Relaxed structures from a DFT study of S on O's site near the interface of amorphous HfO2 on monolayer MoS2

They can include metastable forms and reference structures, such as a clean host or a free molecule. Learned potentials proposed many of the starting structures, and made any amorphous part.

A periodic cell (H8Hf46Mo16O95S33, charge +4), relaxed in r2SCAN+rVV10:
198
Lattice="12.6898 0 0 0 10.9897 0 0 0 19.6023" pbc="T T T"
S 7.6 7.156 1.521
S 2.855 9.94 1.546
S 12.384 9.932 1.525
S 1.274 1.719 1.635
S 4.412 1.683 1.578
S 7.588 1.683 1.561
S 10.772 1.704 1.621
S 2.837 4.416 1.606
S 6.016 4.402 1.573
S 9.197 4.388 1.621
S 12.373 4.411 1.614
S 10.801 7.124 1.572
S 1.27 7.152 1.555
S 4.421 7.177 1.565
S 6.001 9.945 1.561
S 9.174 9.976 1.553
Mo 12.362 0.75 3.132
Mo 2.849 0.762 3.146
Mo 6.007 0.768 3.125
Mo 9.166 0.771 3.133
Mo 4.435 3.503 3.141
Mo 7.591 3.501 3.141
Mo 2.86 6.258 3.133
Mo 6.021 6.258 3.102
Mo 9.174 6.256 3.113
Mo 12.382 6.252 3.14
Mo 1.276 8.997 3.088
Mo 4.432 9.009 3.11
Mo 7.593 8.995 3.071
Mo 10.785 9.002 3.064
Mo 1.262 3.521 3.192
Mo 10.787 3.517 3.191
S 10.754 7.189 4.639
S 9.187 9.876 4.597
S 12.376 9.874 4.62
S 1.24 1.649 4.698
S 10.75 1.64 4.71
S 4.434 1.671 4.702
S 7.577 1.672 4.702
S 2.882 4.437 4.719
S 6.017 4.444 4.68
S 9.168 4.444 4.71
S 12.367 4.453 4.742
S 1.285 7.186 4.68
S 4.454 7.186 4.67
S 7.595 7.19 4.653
S 2.845 9.906 4.675
S 6.027 9.909 4.666
H 8.985 10.098 6.706
H 11.268 7.365 6.903
H 8.963 3.3 7.092
O 2.52 1.965 7.185
O 12.03 2.543 7.323
O 12.138 7.449 7.319
O 11.848 10.639 7.26
H 6.291 5.316 7.354
O 9.113 10.758 7.399
O 6.717 6.18 7.496
Hf 10.685 1.173 7.564
O 1.594 4.679 7.553
O 3.667 6.512 7.584
O 5.335 3.773 7.758
O 4.314 9.712 7.775
O 8.931 2.742 7.891
O 1.898 9.696 7.895
O 5.178 0.995 8.24
Hf 3.593 4.622 8.199
Hf 3.098 0.431 8.264
Hf 1.034 2.767 8.265
O 11.01 4.955 8.258
Hf 12.643 9.233 8.302
Hf 0.114 5.752 8.471
Hf 3.256 8.132 8.539
O 7.575 8.894 8.46
Hf 6.58 2.49 8.621
Hf 5.983 10.121 8.8
O 1.314 7.42 8.999
O 1.006 1.025 9.232
Hf 7.192 6.964 9.173
O 7.495 0.584 9.298
O 9.1 6.36 9.345
O 10.697 8.758 9.36
Hf 9.107 9.992 9.408
O 10.435 0.659 9.474
O 2.969 3.08 9.53
O 7.495 4.271 9.538
Hf 9.619 4.334 9.487
O 5.297 7.978 9.512
O 0.559 4.162 9.809
O 3.689 5.426 10.118
O 3.124 0.098 10.28
O 0.412 9.62 10.264
O 12.224 6.457 10.397
O 5.95 2.445 10.517
O 11.073 3.091 10.5
O 3.066 8.205 10.689
O 5.763 10.453 10.749
Hf 10.207 7.259 10.825
O 8.459 8.454 10.847
O 6.508 6.105 11.039
Hf 1.097 0.416 11.104
O 8.499 2.54 11.127
Hf 0.922 7.879 11.054
Hf 4.634 6.863 11.195
Hf 10.28 1.503 11.342
O 10.247 5.25 11.278
Hf 7.074 0.944 11.409
Hf 2.964 3.848 11.364
O 8.883 10.839 11.373
Hf 6.881 4.06 11.5
Hf 12.187 4.573 11.493
Hf 4.006 10.063 11.765
O 1.501 5.222 11.944
O 1.736 2.189 12.027
O 11.678 8.219 12.024
O 12.001 0.663 12.21
O 4.889 4.084 12.244
O 2.005 10.074 12.382
O 5.2 8.469 12.455
Hf 8.273 9.197 12.754
O 9.333 7.26 12.946
O 4.475 0.475 13.03
O 3.779 6.343 13.048
O 1.524 7.721 12.963
O 6.792 2.34 13.13
O 8.263 4.568 13.062
O 7.105 10.768 13.2
O 12.209 3.431 13.289
O 9.796 1.69 13.391
O 12.14 6.021 13.518
O 9.953 9.652 13.617
O 2.754 3.863 13.687
Hf 1.824 5.926 13.884
Hf 11.172 7.921 13.865
Hf 1.261 2.44 14.017
O 6.093 5.805 14.14
Hf 11.137 0.32 14.203
Hf 1.639 9.319 14.248
Hf 8.43 2.883 14.298
Hf 4.626 4.347 14.315
Hf 8.127 6.185 14.331
Hf 5.031 7.563 14.261
Hf 5.817 0.817 14.396
O 7.222 8.156 14.381
O 1.864 0.44 14.537
O 12.301 9.547 14.55
O 3.559 8.925 14.803
Hf 11.545 4.636 14.888
O 4.664 2.413 15.126
O 12.471 1.53 15.246
O 0.865 4.452 15.236
O 10.179 6.325 15.245
O 1.12 7.335 15.295
O 3.457 5.795 15.378
O 7.879 4.53 15.539
O 10.087 3.295 15.623
O 7.415 1.726 15.663
O 5.754 10.284 15.729
O 10.031 0.282 15.784
O 1.998 2.464 16.256
O 5.333 7.717 16.257
O 9.25 8.811 16.299
Hf 1.253 0.553 16.461
O 5.244 4.429 16.536
Hf 7.113 8.854 16.523
O 1.72 9.581 16.516
O 7.819 6.812 16.806
Hf 4.007 9.437 16.784
O 11.761 4.669 16.964
O 3.365 0.435 17.142
Hf 4.076 2.385 17.067
Hf 1.034 4.008 17.232
Hf 9.995 7.153 17.198
Hf 1.086 7.727 17.17
Hf 7.012 5.003 17.27
O 11.836 7.801 17.31
Hf 3.781 5.865 17.379
Hf 9.93 10.455 17.488
O 12.123 0.053 17.63
Hf 7.514 1.514 17.629
Hf 10.216 3.368 17.609
O 1.614 5.854 17.68
O 3.157 7.821 17.731
O 7.878 10.515 17.651
O 8.109 3.478 17.989
O 3.099 3.947 17.951
O 9.629 1.46 18.122
O 5.665 1.875 18.096
O 5.674 9.145 18.14
O 12.268 2.615 18.196
O 9.737 5.394 18.355
O 5.568 6.018 18.501
S 0.018 1.108 18.73
O 9.761 8.613 18.698
H 5.909 9.78 18.833
H 5.708 6.89 18.904
H 9.315 5.357 19.232
H 10.274 8.452 19.503

A periodic cell (H8Hf46Mo16O95S33, charge +3, net moment 1 μB), relaxed in r2SCAN+rVV10:
198
Lattice="12.6898 0 0 0 10.9897 0 0 0 19.6023" pbc="T T T"
S 1.258 1.194 1.641
S 4.402 1.191 1.596
S 7.583 1.194 1.558
S 10.776 1.199 1.615
S 2.827 3.938 1.599
S 5.99 3.944 1.555
S 9.199 3.943 1.564
S 12.374 3.95 1.576
S 1.262 6.698 1.576
S 4.397 6.71 1.591
S 7.59 6.712 1.557
S 10.777 6.697 1.562
S 5.996 9.447 1.603
S 12.366 9.419 1.615
S 2.841 9.451 1.596
S 9.172 9.466 1.614
Mo 6.001 0.289 3.145
Mo 9.162 0.3 3.148
Mo 4.422 3.029 3.142
Mo 7.59 3.037 3.101
Mo 10.78 3.052 3.14
Mo 2.837 5.775 3.143
Mo 6.009 5.78 3.111
Mo 9.178 5.786 3.106
Mo 12.363 5.786 3.124
Mo 7.579 8.524 3.139
Mo 10.771 8.516 3.135
Mo 2.839 0.275 3.179
Mo 12.35 0.268 3.169
Mo 1.249 3.038 3.169
Mo 1.266 8.516 3.15
Mo 4.422 8.529 3.155
S 1.232 1.189 4.721
S 4.428 1.206 4.718
S 7.575 1.228 4.691
S 10.743 1.221 4.696
S 2.856 3.956 4.713
S 6.024 3.956 4.668
S 9.169 3.965 4.668
S 12.354 3.981 4.695
S 1.258 6.685 4.703
S 4.441 6.683 4.688
S 7.595 6.688 4.669
S 10.752 6.68 4.671
S 2.84 9.425 4.725
S 6.01 9.444 4.715
S 9.173 9.424 4.67
S 12.362 9.414 4.693
H 8.98 10.162 6.698
H 11.247 7.52 6.949
H 8.954 3.442 7.089
O 2.477 2.14 7.174
O 11.88 10.77 7.249
O 12.01 2.661 7.314
O 12.127 7.616 7.338
H 6.263 5.498 7.391
O 9.125 10.844 7.367
Hf 10.678 1.275 7.518
O 6.665 6.375 7.53
O 1.579 4.852 7.552
O 3.614 6.712 7.615
O 5.32 3.966 7.771
O 4.303 9.899 7.784
O 8.905 2.898 7.897
O 1.893 9.886 7.927
O 5.175 1.184 8.236
Hf 3.579 4.809 8.22
Hf 3.096 0.627 8.266
Hf 1.005 2.947 8.264
O 11.031 5.112 8.27
Hf 12.645 9.391 8.354
Hf 0.117 5.936 8.503
O 7.562 9.05 8.481
Hf 6.582 2.678 8.62
Hf 3.236 8.331 8.581
Hf 5.979 10.296 8.804
O 1.288 7.619 9.041
O 1.02 1.21 9.235
Hf 7.203 7.113 9.213
O 7.495 0.751 9.266
O 10.434 0.802 9.435
O 9.123 6.543 9.365
O 10.707 8.926 9.398
Hf 9.101 10.131 9.405
O 2.973 3.27 9.536
O 7.482 4.498 9.531
Hf 9.616 4.516 9.501
O 5.286 8.171 9.534
O 0.588 4.354 9.837
O 3.693 5.621 10.128
O 3.139 0.278 10.28
O 0.427 9.806 10.315
O 12.207 6.638 10.423
O 5.959 2.629 10.505
O 11.099 3.28 10.48
O 3.047 8.398 10.729
O 5.763 10.645 10.749
Hf 10.223 7.434 10.905
O 8.453 8.606 10.865
O 8.521 2.735 11.041
Hf 1.144 0.614 11.105
O 6.501 6.301 11.066
Hf 0.877 8.056 11.135
Hf 4.627 7.061 11.207
O 8.882 0.015 11.343
Hf 10.275 1.69 11.27
O 10.241 5.415 11.308
Hf 7.088 1.126 11.389
Hf 2.968 4.061 11.38
Hf 6.879 4.25 11.51
Hf 12.194 4.755 11.524
Hf 4.011 10.254 11.784
O 1.781 2.38 12.039
O 1.508 5.464 11.956
O 12.014 0.855 12.147
O 11.648 8.393 12.094
O 4.906 4.284 12.253
O 2.037 10.324 12.438
O 5.196 8.662 12.477
Hf 8.253 9.368 12.754
O 4.478 0.663 13.048
O 8.239 4.745 13.048
O 3.766 6.55 13.05
O 9.318 7.463 13.024
O 1.536 7.956 13.03
O 6.836 2.497 13.072
O 7.097 10.938 13.162
O 9.796 1.815 13.31
O 12.266 3.59 13.269
O 12.157 6.188 13.495
O 9.909 9.878 13.642
O 2.785 4.085 13.657
Hf 1.787 6.153 13.912
Hf 11.182 0.442 14.026
Hf 1.324 2.675 14.035
Hf 11.131 8.075 14.029
O 6.086 6.013 14.155
Hf 8.465 3.063 14.253
Hf 4.651 4.55 14.348
Hf 4.968 7.744 14.264
Hf 1.61 9.586 14.306
Hf 5.852 0.967 14.397
Hf 8.116 6.364 14.404
O 7.189 8.378 14.392
O 12.308 9.773 14.412
O 1.792 0.682 14.613
O 3.494 9.043 14.849
Hf 11.564 4.816 14.903
O 4.774 2.61 15.094
O 0.895 4.612 15.203
O 10.201 6.338 15.19
O 12.409 1.757 15.287
O 3.45 5.997 15.389
O 0.884 7.531 15.367
O 10.208 3.366 15.497
O 7.924 4.62 15.525
O 7.517 1.816 15.583
O 5.65 10.362 15.627
O 10.248 0.529 15.812
O 2.2 2.739 16.117
O 10.39 8.689 16.05
O 5.234 7.795 16.318
O 7.915 7.02 16.491
Hf 6.965 8.86 16.489
O 1.696 9.842 16.514
Hf 1.339 0.911 16.618
O 5.32 4.62 16.55
Hf 3.94 9.703 16.785
Hf 11.007 2.139 16.868
O 11.83 5.171 16.943
Hf 4.227 2.635 17.053
O 3.353 0.694 17.185
Hf 1.178 4.252 17.195
Hf 10.462 6.913 17.237
O 8.041 10.441 17.186
Hf 7.259 5.136 17.333
Hf 1.136 7.94 17.261
Hf 10.03 10.198 17.348
Hf 3.918 6.124 17.38
O 12.087 0.06 17.499
Hf 7.631 1.578 17.553
O 0.134 2.584 17.738
O 1.79 6.099 17.704
O 3.181 8.102 17.789
O 5.718 1.693 17.944
O 3.204 4.152 17.958
O 12.049 7.8 18.038
O 9.698 1.258 18.133
O 7.872 3.442 18.068
O 5.637 9.454 18.096
O 9.158 5.689 18.302
O 9.454 8.448 18.379
O 5.744 6.14 18.498
H 5.869 10.212 18.648
S 0.243 0.165 18.942
H 9.446 4.958 18.867
H 5.903 6.785 19.198
H 9.139 8.309 19.279

A periodic cell (H8Hf46Mo16O95S33, charge +3, net moment 1 μB), relaxed in r2SCAN+rVV10:
198
Lattice="12.6898 0 0 0 10.9897 0 0 0 19.6023" pbc="T T T"
S 7.572 1.374 1.55
S 5.979 4.114 1.54
S 7.58 6.88 1.535
S 1.216 1.375 1.595
S 4.378 1.372 1.569
S 10.76 1.388 1.616
S 2.799 4.109 1.588
S 9.186 4.109 1.576
S 12.345 4.123 1.598
S 1.231 6.864 1.574
S 4.376 6.881 1.561
S 10.771 6.852 1.574
S 2.814 9.627 1.57
S 5.976 9.635 1.575
S 9.163 9.663 1.595
S 12.336 9.601 1.652
Mo 2.808 0.459 3.144
Mo 5.978 0.468 3.121
Mo 9.146 0.477 3.145
Mo 4.403 3.204 3.121
Mo 7.569 3.212 3.101
Mo 2.821 5.949 3.127
Mo 5.988 5.958 3.085
Mo 9.156 5.955 3.105
Mo 12.345 5.954 3.146
Mo 1.256 8.685 3.14
Mo 4.401 8.707 3.122
Mo 7.562 8.706 3.105
Mo 10.735 8.684 3.131
Mo 12.333 0.456 3.167
Mo 1.23 3.203 3.165
Mo 10.757 3.223 3.161
S 7.564 6.874 4.647
S 1.221 1.359 4.709
S 4.404 1.379 4.689
S 7.546 1.398 4.684
S 10.722 1.382 4.711
S 2.846 4.126 4.699
S 5.995 4.14 4.652
S 9.138 4.14 4.68
S 12.342 4.145 4.714
S 1.258 6.859 4.702
S 4.425 6.867 4.662
S 10.72 6.853 4.675
S 2.83 9.61 4.698
S 5.988 9.62 4.682
S 9.139 9.594 4.652
S 12.344 9.58 4.679
H 8.99 10.201 6.684
H 11.277 7.489 6.908
H 8.989 3.406 7.085
O 2.52 2.098 7.18
O 12.047 2.649 7.315
O 12.149 7.579 7.317
O 11.898 10.761 7.258
H 6.286 5.425 7.401
O 9.149 10.864 7.37
O 6.694 6.299 7.542
Hf 10.71 1.274 7.551
O 1.609 4.809 7.551
O 3.662 6.654 7.607
O 5.351 3.911 7.784
O 4.323 9.861 7.779
O 8.953 2.857 7.891
O 1.913 9.842 7.918
Hf 3.607 4.757 8.216
Hf 3.113 0.58 8.279
O 5.188 1.14 8.258
Hf 1.044 2.901 8.267
O 11.035 5.071 8.257
Hf 12.66 9.357 8.323
O 7.575 9.038 8.424
Hf 0.129 5.884 8.475
Hf 6.605 2.624 8.645
Hf 3.264 8.282 8.555
Hf 5.992 10.264 8.807
O 1.317 7.563 9.003
O 1.048 1.163 9.244
Hf 7.21 7.121 9.186
O 7.52 0.718 9.284
O 9.108 6.468 9.328
O 10.707 8.886 9.347
Hf 9.114 10.119 9.384
O 10.461 0.776 9.469
O 2.987 3.218 9.539
Hf 9.643 4.445 9.492
O 5.31 8.133 9.519
O 7.53 4.368 9.565
O 0.577 4.3 9.81
O 3.709 5.561 10.126
O 3.169 0.239 10.299
O 0.437 9.759 10.29
O 12.229 6.591 10.391
O 5.983 2.566 10.541
O 11.106 3.207 10.511
O 3.072 8.337 10.694
Hf 10.207 7.38 10.809
O 8.439 8.576 10.79
O 5.798 10.592 10.757
O 6.52 6.233 11.031
Hf 1.167 0.559 11.118
O 8.55 2.648 11.142
Hf 0.923 8.004 11.072
Hf 4.648 7.006 11.194
Hf 10.312 1.612 11.344
O 10.266 5.375 11.274
Hf 7.114 1.076 11.426
Hf 2.989 4 11.38
O 8.91 10.946 11.351
Hf 6.904 4.189 11.534
Hf 12.21 4.705 11.504
Hf 4.053 10.209 11.802
O 1.52 5.389 11.94
O 1.751 2.354 12.029
O 11.645 8.349 12.006
O 12.06 0.781 12.222
O 4.914 4.208 12.263
O 5.236 8.601 12.438
O 2.064 10.234 12.406
Hf 8.26 9.305 12.713
O 9.296 7.415 12.893
O 3.786 6.503 13.041
O 1.544 7.88 12.971
O 4.537 0.602 13.071
O 6.865 2.447 13.145
O 8.289 4.674 13.058
O 7.133 10.882 13.183
O 12.242 3.593 13.28
O 9.848 1.711 13.416
O 12.183 6.201 13.517
O 9.925 9.827 13.623
O 2.778 4.026 13.672
Hf 11.111 8.035 13.849
Hf 1.835 6.091 13.899
Hf 1.258 2.676 14.019
Hf 11.223 0.348 14.131
O 6.085 5.91 14.13
Hf 5.036 7.689 14.249
Hf 8.515 2.996 14.317
O 7.192 8.268 14.32
Hf 1.663 9.467 14.268
Hf 5.905 0.932 14.434
Hf 4.655 4.468 14.358
Hf 8.096 6.287 14.358
O 12.322 9.612 14.426
O 1.784 0.635 14.505
O 3.606 9.088 14.772
Hf 11.538 4.885 14.953
O 4.775 2.542 15.119
O 10.117 6.421 15.068
O 0.866 4.598 15.219
O 12.47 1.743 15.35
O 1.186 7.509 15.339
O 3.466 5.908 15.398
O 7.93 4.548 15.533
O 10.275 3.359 15.579
O 7.602 1.721 15.654
O 5.83 10.335 15.683
O 10.517 0.283 15.999
O 9.335 8.801 16.14
O 2.184 2.728 16.21
O 5.306 7.766 16.261
Hf 1.524 0.82 16.47
O 7.876 6.865 16.535
Hf 7.173 8.863 16.46
O 1.737 9.788 16.455
O 5.317 4.535 16.564
O 11.812 5.643 16.823
Hf 4.072 9.605 16.758
Hf 11.08 2.09 16.96
O 3.467 0.617 17.108
Hf 4.24 2.664 17.084
Hf 10.158 6.982 17.101
Hf 1.176 4.342 17.226
Hf 1.014 7.964 17.2
O 11.691 8.364 17.201
Hf 7.226 5.033 17.358
Hf 3.901 6.147 17.381
Hf 9.967 10.101 17.564
O 7.966 10.402 17.628
O 12.578 0.539 17.746
Hf 7.627 1.52 17.655
O 3.154 8.082 17.707
O 1.703 6.178 17.819
O 12.493 3.139 17.886
O 5.703 1.744 17.996
O 3.191 4.216 17.968
O 5.714 9.238 18.093
O 9.721 1.211 18.161
O 7.891 3.387 18.153
O 9.153 5.607 18.27
O 5.715 6.117 18.488
O 9.609 8.291 18.684
H 5.991 9.913 18.725
H 9.509 4.904 18.829
S 12.406 10.327 18.857
H 5.903 6.906 19.016
H 8.907 8.048 19.296

A periodic cell (H8Hf46Mo16O95S33, charge +2), relaxed in r2SCAN+rVV10:
198
Lattice="12.6898 0 0 0 10.9897 0 0 0 19.6023" pbc="T T T"
S 7.498 1.301 1.538
S 5.921 4.044 1.536
S 9.114 4.039 1.54
S 12.298 4.043 1.533
S 1.19 6.803 1.525
S 4.33 6.813 1.537
S 7.519 6.811 1.514
S 10.706 6.79 1.499
S 9.099 9.575 1.542
S 12.299 9.557 1.513
S 1.171 1.3 1.563
S 4.362 1.301 1.594
S 10.699 1.311 1.552
S 2.762 4.03 1.557
S 2.758 9.556 1.551
S 5.916 9.574 1.581
Mo 2.757 0.389 3.122
Mo 5.935 0.395 3.143
Mo 9.096 0.403 3.099
Mo 12.282 0.38 3.104
Mo 1.176 3.13 3.12
Mo 4.353 3.134 3.12
Mo 7.517 3.14 3.087
Mo 10.707 3.151 3.1
Mo 2.766 5.878 3.092
Mo 5.937 5.888 3.071
Mo 9.108 5.892 3.064
Mo 12.291 5.885 3.073
Mo 1.182 8.626 3.091
Mo 4.339 8.634 3.11
Mo 7.512 8.628 3.087
Mo 10.707 8.626 3.054
S 5.949 4.072 4.645
S 9.106 4.075 4.639
S 1.185 6.792 4.645
S 4.361 6.79 4.639
S 7.526 6.798 4.627
S 10.692 6.802 4.614
S 9.114 9.522 4.603
S 12.279 9.521 4.624
S 1.157 1.29 4.67
S 4.344 1.306 4.694
S 7.523 1.326 4.675
S 10.684 1.312 4.657
S 2.774 4.06 4.672
S 12.284 4.082 4.652
S 2.753 9.535 4.673
S 5.937 9.53 4.68
H 8.984 10.185 6.68
H 11.383 7.498 6.94
H 9.055 3.436 7.121
O 2.477 2.019 7.18
O 12.115 2.632 7.318
O 11.999 10.733 7.304
H 6.351 5.472 7.426
O 12.239 7.575 7.383
O 9.219 10.834 7.355
Hf 10.788 1.24 7.514
O 3.663 6.74 7.55
O 1.642 4.822 7.608
O 6.691 6.372 7.577
O 5.383 3.946 7.756
O 9.012 2.882 7.921
O 4.351 9.839 7.858
O 1.967 9.813 8.025
Hf 3.667 4.855 8.197
Hf 3.128 0.55 8.326
O 5.194 1.15 8.27
Hf 1.105 2.899 8.29
O 11.151 5.031 8.387
O 7.586 9.071 8.465
Hf 0.034 9.352 8.451
Hf 6.612 2.643 8.643
Hf 0.198 5.919 8.55
Hf 3.336 8.249 8.701
Hf 6.005 10.289 8.879
O 1.379 7.562 9.13
Hf 7.235 7.155 9.242
O 7.537 0.747 9.265
O 1.101 1.202 9.326
O 10.505 0.79 9.431
O 9.152 6.481 9.379
O 10.747 8.919 9.405
Hf 9.141 10.138 9.392
O 3.085 3.287 9.488
O 7.518 4.434 9.539
Hf 9.65 4.455 9.564
O 5.327 8.142 9.628
O 0.82 4.327 10.016
O 3.661 5.739 10.053
O 3.2 0.212 10.344
O 12.213 6.623 10.42
O 0.521 9.747 10.403
O 5.986 2.614 10.528
O 11.212 3.262 10.529
O 8.477 8.61 10.824
O 5.809 10.687 10.817
Hf 10.243 7.415 10.889
O 3.12 8.337 10.907
O 8.622 2.73 11.043
O 6.6 6.303 11.061
Hf 1.219 0.566 11.205
Hf 0.959 7.952 11.234
O 8.93 0.011 11.325
Hf 10.366 1.651 11.279
Hf 2.769 4.152 11.265
Hf 7.153 1.134 11.442
O 10.282 5.388 11.351
Hf 4.689 6.921 11.395
Hf 6.856 4.252 11.489
Hf 12.221 4.781 11.572
Hf 4.066 10.176 11.843
O 1.518 5.753 11.939
O 1.838 2.38 12.076
O 4.846 4.602 12.111
O 11.684 8.362 12.095
O 12.075 0.814 12.211
O 5.394 8.652 12.447
O 2.126 10.375 12.584
Hf 8.283 9.376 12.734
O 9.366 7.443 12.941
O 6.835 2.507 13.039
O 8.248 4.732 12.989
O 4.51 0.479 13.241
O 1.492 8.069 13.165
O 7.173 10.964 13.212
O 9.858 1.774 13.296
O 12.371 3.653 13.28
O 3.804 6.738 13.293
O 2.727 4.223 13.552
O 12.213 6.245 13.605
O 9.976 9.895 13.557
Hf 1.793 6.251 14.007
Hf 11.118 8.09 13.976
Hf 11.22 0.447 14.1
Hf 1.405 2.712 14.107
O 6.117 6.149 14.085
Hf 8.521 3.04 14.172
Hf 4.589 4.782 14.278
Hf 8.15 6.291 14.333
Hf 5.228 8.044 14.375
O 7.438 8.3 14.4
Hf 5.863 0.94 14.544
Hf 1.694 9.642 14.487
O 12.29 9.737 14.611
O 1.781 0.712 14.762
O 4.832 2.807 14.905
Hf 11.603 4.806 14.95
O 3.591 9.146 15.01
O 10.166 6.278 15.113
O 12.405 1.837 15.276
O 0.91 4.633 15.28
O 10.249 3.373 15.423
O 7.68 1.712 15.46
O 7.86 4.493 15.484
O 3.258 5.889 15.514
O 1.093 7.637 15.515
O 5.966 9.941 15.47
O 10.221 0.488 15.88
O 9.882 8.611 15.889
O 2.302 2.756 16.143
O 5.286 4.828 16.36
O 5.396 7.707 16.398
O 7.99 6.797 16.491
Hf 7.425 8.781 16.54
Hf 1.138 0.97 16.737
O 5.433 0.988 16.712
O 1.697 9.99 16.729
Hf 10.973 2.127 16.926
Hf 4.503 2.852 16.919
O 11.755 5.391 16.947
Hf 4.349 9.632 16.966
Hf 10.242 6.771 17.133
Hf 1.335 4.307 17.237
Hf 7.127 4.977 17.277
Hf 10.417 9.946 17.259
Hf 7.555 1.399 17.367
Hf 3.93 6.216 17.389
Hf 1.126 8.062 17.376
O 8.315 10.48 17.368
O 11.975 0.301 17.602
O 11.768 8.245 17.638
O 0.106 2.788 17.713
O 3.245 8.128 17.773
O 6.489 3.11 17.864
O 3.314 4.266 17.948
O 1.711 6.198 17.866
O 9.277 2.181 17.956
O 6.092 9.178 18.142
O 9.083 5.293 18.177
O 9.202 8.3 18.269
S 3.096 1.194 18.438
O 5.785 6.061 18.516
O 3.872 10.758 18.602
H 9.477 4.604 18.731
H 6.282 9.736 18.91
H 6.042 6.865 18.988
H 8.987 8.311 19.21
